amorphous Si40C44H60 (SiC:H, [H] = 42 at.%), for a set of 5 structural models, each with 144 atoms / rev-vdW-DF2 on r2SCAN+rVV10 geometries (remark: the glass is a bond-switching model) / theoretical median Eg(Γ), incl. tail states 2.79 eV